amorphous organosilica (SiCOH) with a quarter of its siloxane linkages replaced by Si-CH<sub>2</sub>-Si (represented by Si<sub>32</sub>C<sub>16</sub>O<sub>48</sub>H<sub>32</sub>), one Cl2 molecule, transition state at the bottleneck of one simulation cell, in a ring of 8 Si, 1 C and 7 O atoms, centered 1.9 Å from the nearest atom of the unperturbed glass, shortest contact Cl–H 2.37 Å by r2SCAN+rVV10 (remark: the glass is a bond-switching model; for the intact gas, which may also react with the glass; one of the path's saddles is unconfirmed, so the barrier may be too low) => net charge of the molecule from Bader analysis -0.07 e, intramolecular bond distance 1.949 Å, max. glass-atom displacement 0.98 Å, deformation energy of the glass 2.23 eV
gas-phase conversion of Pt(CH<sub>2</sub>CHCH<sub>2</sub>)<sub>2</sub> to Pt(CH<sub>2</sub>CHCH<sub>2</sub>)(NH<sub>2</sub>NH) via protonolysis by N<sub>2</sub>H<sub>4</sub> with release of CH<sub>3</sub>CHCH<sub>2</sub> by ωB97M-V//ωB97X-D3(BJ) => Eckart κ(T) for the highest transition state at T = 100 °C 2.3, Eckart κ(T) for the highest transition state at T = 200 °C 1.7, Eckart κ(T) for the highest transition state at T = 300 °C 1.4, Eckart κ(T) for the highest transition state at T = 400 °C 1.3